{"compound": "2H-MoS2 (P63/mmc) with Re on 4.17% of the Mo sites (7.7×10²⁰ cm⁻³)", "system": "bulk layered crystal, periodic array of neutral dopants, at the undoped r2SCAN+rVV10 lattice, no spin-orbit coupling", "method": "TASK on r2SCAN+rVV10 geometries", "remark": "not checked against measurements", "energy of the conduction valley at K relative to the valley between Γ and K (undoped host) [eV]": -0.072, "change on doping in the energy of the conduction valley at K relative to the valley between Γ and K [eV]": -0.008}